First-principles data

According to r2SCAN, a Zn atom (neighbours O at 1.86 and 1.97 Å; H at 1.57 Å; nearest metal Ga at 2.99 Å; 1.57 Å from the defect) at an O vacancy holding one H (charge -1; as H on metal; the missing O was bonded to 1 In and 2 Zn; nearest metals In at 1.7 Å, Zn at 1.8 Å, Zn at 1.9 Å, Zn at 2.5 Å and Zn at 3.2 Å) in low-density a-InGaZnO$_4$ (ρ = 5.24 g/cm³) (remark: such values missed their lab check; a learned potential made the glass; metals trap two of the electrons, and in HSE06 such forms are almost never as stable as charge +1) has a ⁶⁷Zn quadrupolar coupling constant C_Q of 51.8 MHz and a quadrupolar asymmetry parameter η$_Q$ of 0.54.